Computed values

Calculations on orthorhombic TiGe₂(010) covered by cubic MgPd(111) with r2SCAN+rVV10 yield a work of separation per unit area of 2.32 J/m², a minimum distance across the interface d_min of 2.29 Å and a Φ(MgPd) − Φ(TiGe₂) of -0.20 eV. Calculations on R-3m Bi(0001) on P63/mmc MoSe2(0001) with r2SCAN+rVV10 (remark: this method failed a lab check: work of separation) yield a work of separation per unit area of 0.30 J/m². Calculations on β-Ga2O3/β-AlGaO3 on β-Ga2O3(−201) with a dielectric-dependent hybrid + spin-orbit coupling yield a conduction band offset of β-AlGaO₃ with respect to β-Ga₂O₃ of 0.850 eV, a calculated bandgap of β-Ga₂O₃ of 5.050 eV and a calculated bandgap of β-AlGaO₃ of 6.054 eV. With r2SCAN+rVV10, we obtain for orthorhombic AlInN₂(010) [wurtzite (10-10)] covered by rhombohedral Fe₂O₃(011̄2) a work of separation per unit area of 1.42 J/m², a minimum distance across the interface d_min of 2.04 Å and an interface dipole potential step ΔV of 0.37 eV. Calculations on cubic Y₂O₃(110) covered by bcc Cr(100) with r2SCAN+rVV10 (remark: this method failed a lab check: work of separation) yield a work of separation per unit area of 1.47 J/m². With r2SCAN+rVV10, we obtain for In(101) on a Sr₂TiO₄(001) substrate an interfacial separation of 2.73 Å. Calculations on rutile-type RuO₂(100) covered by cubic HfO₂(110) (distorted by relaxation) with r2SCAN+rVV10 (remark: this method missed its lab check) yield a bulk-crystal DC dielectric constant of the film material in the thickness direction of 31.9 and a high-frequency relative permittivity ε∞ of the film's bulk crystal along the interface normal of 4.93. With r2SCAN+rVV10, we obtain for hexagonal SrCuAs(101̄0) covered by orthorhombic NiGe(001) a minimum distance across the interface d_min of 2.38 Å and an interface dipole potential step ΔV of 0.95 eV. With r2SCAN+rVV10, we obtain for Ir(111) on a LaScO₃(100) substrate (remark: this method failed a lab check: a work of adhesion's change between two substrates) an interface separation energy of 1.65 J/m², a work of adhesion (lesser of the work of separation and twice the metal surface energy) of 1.65 J/m² and a contact angle of 116 deg. With r2SCAN+rVV10, we obtain for face-centered cubic Au(100) covered by tetragonal LaOBr(001) (remark: this method missed its lab check) a film's static dielectric constant along the surface normal of 11.1. Calculations on a cubic ScAs(100) contact on β-BaCu₄S₃(010) with r2SCAN+rVV10 with HSE06 band edges (remark: this method failed a lab check: a barrier's change between two metals on one substrate) yield an electron Schottky barrier of 0.08 eV and a hole Schottky barrier of 0.79 eV. With HSE06 + spin-orbit coupling, we obtain for GaAs0.3125P0.6875/GaP on GaP(001) a conduction band offset of GaP with respect to GaAs₀.₃₁₂₅P₀.₆₈₇₅ of 0.008 eV, a valence band offset of GaAs₀.₃₁₂₅P₀.₆₈₇₅ with respect to GaP of 0.271 eV, a calculated bandgap of GaAs₀.₃₁₂₅P₀.₆₈₇₅ of 1.939 eV and a calculated bandgap of GaP of 2.218 eV. With r2SCAN with HSE06's opening, we obtain for amorphous SiO2/largely crystalline HfO2 with an oxide layer of V (remark: a learned potential made the glass) a calculated band gap of the slab of 2.964 eV. With HSE06 + spin-orbit coupling, we obtain for the GaAsSb (87.5% Sb)–GaSb heterointerface (substrate: AlP₀.₁₈₇₅Sb₀.₈₁₂₅(001)) a conduction band offset of GaSb with respect to GaAs₀.₁₂₅Sb₀.₈₇₅ of 0.167 eV, a valence band offset of GaAs₀.₁₂₅Sb₀.₈₇₅ with respect to GaSb of -0.099 eV, a calculated bandgap of GaAs₀.₁₂₅Sb₀.₈₇₅ of 0.586 eV and a calculated bandgap of GaSb of 0.654 eV. Calculations on orthorhombic FeSe₂(101) covered by cubic CoSi(110) with r2SCAN+rVV10 yield a minimum distance across the interface d_min of 2.20 Å and an interface dipole potential step ΔV of 0.43 eV. With r2SCAN+rVV10, we obtain for InSe(0001) (P6₃/mmc) covered by monoclinic TiS₃(001) a work of separation per unit area of 0.29 J/m², a minimum distance across the interface d_min of 3.62 Å and an interface dipole potential step ΔV of -0.03 eV. Calculations on Au(001) on a BP(110) substrate with r2SCAN+rVV10 (remark: this method failed its lab check) yield an interface separation energy of 1.86 J/m², a work of adhesion (lesser of the work of separation and twice the metal surface energy) of 1.86 J/m² and a contact angle of 70 deg. Calculations on Pd(001) on a MgSiN₂(100) substrate with r2SCAN+rVV10 with HSE06 band edges yield an electron Schottky barrier of 3.62 eV. With r2SCAN+rVV10 with HSE06 band edges, we obtain for the Sb₂Te₂Se/In2Se3-tet vdW heterojunction (remark: this method failed a lab check: barrier for holes) a valence band offset of In₂Se₃-tet with respect to Sb₂Te₂Se of -0.196 eV. Calculations on an orthorhombic SrHfO₃(010)/B1 MgO(100) junction with r2SCAN+rVV10 with HSE06 band edges yield a valence band offset of SrHfO₃ with respect to MgO of -0.28 eV and a conduction band offset of SrHfO₃ with respect to MgO of -1.23 eV. With DFT-r2SCAN, we obtain for Ru₃Pd on a HfO₂ substrate (remark: a learned potential made the glass; this method failed a lab check: effective work function on HfO₂) an effective workfunction Φ_eff of 4.396 eV. With r2SCAN+rVV10, we obtain for cubic SrF₂(110) covered by tetragonal Zr₃Te(110) a minimum distance across the interface d_min of 2.11 Å and an interface dipole potential step ΔV of 2.06 eV. With a dielectric-dependent hybrid + spin-orbit coupling, we obtain for the PbSnO₃–KNb₀.₇₅Sb₀.₂₅O₃ heterointerface (substrate: KNb₀.₇₅Sb₀.₂₅O₃(001)) a valence band offset of PbSnO₃ with respect to KNb₀.₇₅Sb₀.₂₅O₃ of 0.649 eV, a calculated bandgap of PbSnO₃ of 3.184 eV and a calculated bandgap of KNb₀.₇₅Sb₀.₂₅O₃ of 3.199 eV. With DFT-HSE06, we obtain for H as an interstitial at the interface of TiN(001) on In0.5Ga0.5As(001) (1.44×10¹⁴ per cm²) (remark: the Fermi level reaches a band edge; a coarse k-mesh; an idealized interface; the same calculation in r2SCAN failed its lab check on Si and Ge) an n-SBH shift relative to the undoped interface of 0.35 eV.